First-principles data

Task: estimate the DD-PBE0 on HSE06 geometries result for Zn on Al's site next to Zn on Al's site in α-Al2O3 (R-3c) (charge -1, spin 1/2, about C1 symmetry, nucleus: O with 3 Al at 1.82 to 1.92 Å and 1 Zn at 1.95 Å, 2.65 Å from the atom with the most spin) (remark: HSE06, which gave the structure, may spread the hole too far).
Answer: isotropic ¹⁷O hyperfine constant A_iso -5.23 MHz, ¹⁷O anisotropic hfi parameter (A∥ − a)/2 -5.80 MHz, oxygen-17 quadrupole coupling constant (QCC) 2.41 MHz and Voronoi spin population of the atom 0.030 electrons

Q: What does HSE06 give for iridium at an interstitial site in alpha-quartz SiO₂ (P3₂21, No. 154) (charge 0, spin 1/2, about C1 symmetry, nucleus: O with 2 Si at 1.61 to 1.63 Å, 2.71 Å from the atom with the most spin)?
A: The isotropic ¹⁷O hyperfine constant A_iso is -45.1 MHz, the ¹⁷O anisotropic hfi parameter (A∥ − a)/2 is -5.43 MHz, the oxygen-17 quadrupole coupling constant (QCC) is -5.30 MHz, the EFG asymmetry (V_xx − V_yy)/V_zz is 0.47, the Voronoi spin population of the atom is 0.049 electrons and the s-projected spin magnetization within the atom's PAW sphere is 0.005 electrons.

Task: estimate the HSE06 result for a magnesium-on-hafnium substitution adjacent to a tantalum-on-hafnium substitution in baddeleyite-type HfO₂ (charge -2, spin 1/2, about C1 symmetry, nucleus: O with 3 Hf at 2.11 to 2.26 Å and 1 Ta at 2.21 Å, 2.21 Å from the atom with the most spin).
Answer: isotropic ¹⁷O hyperfine constant A_iso 0.50 MHz, ¹⁷O anisotropic hfi parameter (A∥ − a)/2 -4.07 MHz, Voronoi spin population of the atom 0.042 electrons and net p-electron spin within the atom's projector augmented-wave sphere 0.008 electrons

Task: estimate the PBEsol on HSE06 geometries result for an iron-on-magnesium substitution in cubic MgO (Fm-3m, No. 225) (charge +1, spin 5/2, about Oh symmetry, nucleus: O with 1 Fe at 2.05 Å and 5 Mg at 2.12 to 2.18 Å, 2.05 Å from the atom with the most spin, mean of 6 alike).
Answer: isotropic ¹⁷O hyperfine constant A_iso -9.87 MHz, ¹⁷O anisotropic hfi parameter (A∥ − a)/2 -2.35 MHz, oxygen-17 quadrupole coupling constant (QCC) -1.44 MHz and Voronoi spin population of the atom 0.142 electrons

Task: estimate the r²SCAN on HSE06 geometries result for a sulfur-on-oxygen substitution in monoclinic ZrO₂ (charge +1, spin 1/2, on the O site with 3 Zr at a mean 2.09 Å, about C1 symmetry, nucleus: O with 4 Zr at 2.14 to 2.33 Å, 2.95 Å from the atom with the most spin) (remark: this charge is never the stable one; in a test radical the isotropic part was over 25% off the all-electron value).
Answer: isotropic ¹⁷O hyperfine constant A_iso -6.91 MHz and ¹⁷O anisotropic hfi parameter (A∥ − a)/2 -2.48 MHz

Task: estimate the HSE06 result for a phosphorus-on-silicon substitution adjacent to an oxygen-site vacancy in tetragonal HfSiO₄ (I4₁/amd, No. 141) (charge 0, spin 1/2, about Cs symmetry, nucleus: O with 1 P at 1.61 Å and 2 Hf at 2.25 to 2.31 Å, 2.25 Å from the atom with the most spin) (remark: this charge is never the stable one).
Answer: isotropic ¹⁷O hyperfine constant A_iso 7.85 MHz, ¹⁷O anisotropic hfi parameter (A∥ − a)/2 0.50 MHz, oxygen-17 quadrupole coupling constant (QCC) -5.05 MHz, EFG asymmetry (V_xx − V_yy)/V_zz 0.38, Voronoi spin population of the atom 0.004 electrons and s-projected spin magnetization within the atom's PAW sphere -0.001 electrons

Task: estimate the DD-PBE0 on HSE06 geometries result for a magnesium-on-hafnium substitution adjacent to a tantalum-on-hafnium substitution in HfZrO₄ (Pc, No. 7) (polar orthorhombic phase, Hf and Zr in alternate (001) planes, charge 0, spin 1/2, about C1 symmetry, nucleus: O with 2 Zr at 2.05 to 2.13 Å and 1 Hf at 2.15 Å, 2.8 Å from the atom with the most spin).
Answer: isotropic ¹⁷O hyperfine constant A_iso -4.91 MHz, ¹⁷O anisotropic hfi parameter (A∥ − a)/2 -4.18 MHz, oxygen-17 quadrupole coupling constant (QCC) 2.13 MHz and Voronoi spin population of the atom 0.022 electrons

Q: What does PBEsol on HSE06 geometries give for a lithium-on-gallium substitution adjacent to an oxygen-site vacancy in β-Ga₂O₃ (charge -1, spin 1/2, on the O site with 3 Ga at a mean 1.91 Å and the Ga site with 6 O at a mean 2.00 Å, about C1 symmetry, nucleus: O with 3 Ga at 1.84 to 1.95 Å, 3.53 Å from the atom with the most spin) (remark: this charge is never the stable one)?
A: The isotropic ¹⁷O hyperfine constant A_iso is -14.4 MHz, the ¹⁷O anisotropic hfi parameter (A∥ − a)/2 is -2.21 MHz, the oxygen-17 quadrupole coupling constant (QCC) is 5.74 MHz and the Voronoi spin population of the atom is 0.019 electrons.

Task: estimate the r²SCAN on HSE06 geometries result for a copper-on-zinc substitution adjacent to a sodium-on-zinc substitution in wurtzite ZnO (charge -1, spin 1/2, about Cs symmetry, nucleus: O with 3 Zn at 1.96 to 1.98 Å and 1 Cu at 1.99 Å, 1.99 Å from the atom with the most spin) (remark: in a test radical the isotropic part was over 25% off the all-electron value).
Answer: isotropic ¹⁷O hyperfine constant A_iso -7.54 MHz and ¹⁷O anisotropic hfi parameter (A∥ − a)/2 -6.62 MHz

Task: estimate the r²SCAN on HSE06 geometries result for a chromium-on-tin substitution in cassiterite (SnO₂) (charge +2, spin 1, about C2v symmetry, nucleus: O with 1 Cr at 1.88 Å and 2 Sn at 2.13 to 2.16 Å, 1.88 Å from the atom with the most spin, mean of 4 alike) (remark: in a test radical the isotropic part was over 25% off the all-electron value).
Answer: isotropic ¹⁷O hyperfine constant A_iso 0.15 MHz and ¹⁷O anisotropic hfi parameter (A∥ − a)/2 -1.62 MHz

Q: What does r²SCAN on HSE06 geometries give for a silicon-on-lanthanum substitution adjacent to an yttrium-on-lanthanum substitution in A-La₂O₃ (charge 0, spin 1/2, about Cs symmetry, nucleus: O with 1 Y at 2.19 Å and 3 La at 2.35 to 2.43 Å, 2.19 Å from the atom with the most spin, mean of 2 alike) (remark: this charge is never the stable one; in a test radical the isotropic part was over 25% off the all-electron value)?
A: The isotropic ¹⁷O hyperfine constant A_iso is -6.61 MHz and the ¹⁷O anisotropic hfi parameter (A∥ − a)/2 is -4.84 MHz.

Q: What does HSE06 give for a magnesium-on-boron substitution adjacent to an oxygen-on-nitrogen substitution in h-BN (at the measured lattice, charge -1, spin 1/2, about Cs symmetry, nucleus: O with 2 B at 1.40 to 1.41 Å and 1 Mg at 2.01 Å, part of the defect, 3.48 Å from the atom with the most spin)?
A: The isotropic ¹⁷O hyperfine constant A_iso is -28.9 MHz, the ¹⁷O anisotropic hfi parameter (A∥ − a)/2 is -4.35 MHz, the oxygen-17 quadrupole coupling constant (QCC) is -5.93 MHz, the EFG asymmetry (V_xx − V_yy)/V_zz is 0.70, the Voronoi spin population of the atom is 0.036 electrons and the s-projected spin magnetization within the atom's PAW sphere is 0.003 electrons.

Q: What does PBEsol on HSE06 geometries give for an yttrium-on-titanium substitution adjacent to an yttrium-on-titanium substitution in anatase TiO₂ (I4₁/amd, No. 141) (charge -1, spin 1/2, about C1 symmetry, nucleus: O with 2 Ti at 2.05 to 2.25 Å and 1 Y at 2.37 Å, with the most spin)?
A: The isotropic ¹⁷O hyperfine constant A_iso is -26.9 MHz, the ¹⁷O anisotropic hfi parameter (A∥ − a)/2 is -107 MHz, the oxygen-17 quadrupole coupling constant (QCC) is -11.7 MHz and the Voronoi spin population of the atom is 0.747 electrons.

Task: estimate the PBEsol on HSE06 geometries result for a nitrogen-on-oxygen substitution adjacent to an oxygen-site vacancy in rutile GeO₂ (charge 0, spin 1/2, about C2v symmetry, nucleus: O with 3 Ge at 1.88 to 1.92 Å, 3.52 Å from the atom with the most spin, mean of 2 alike) (remark: this charge is never the stable one).
Answer: isotropic ¹⁷O hyperfine constant A_iso -30.7 MHz, ¹⁷O anisotropic hfi parameter (A∥ − a)/2 -2.30 MHz, oxygen-17 quadrupole coupling constant (QCC) 8.36 MHz and Voronoi spin population of the atom 0.020 electrons

Task: estimate the PBEsol on HSE06 geometries result for an aluminum-on-indium substitution adjacent to a molybdenum-on-indium substitution in c-In₂O₃ (charge +2, spin 1/2, on the In site with 6 O at a mean 2.18 Å and the In site with 6 O at a mean 2.19 Å, about C1 symmetry, nucleus: O with 1 Mo at 1.94 Å and 3 In at 2.23 to 2.35 Å, 1.94 Å from the atom with the most spin).
Answer: isotropic ¹⁷O hyperfine constant A_iso -6.76 MHz, ¹⁷O anisotropic hfi parameter (A∥ − a)/2 -6.98 MHz, oxygen-17 quadrupole coupling constant (QCC) 1.41 MHz and Voronoi spin population of the atom 0.050 electrons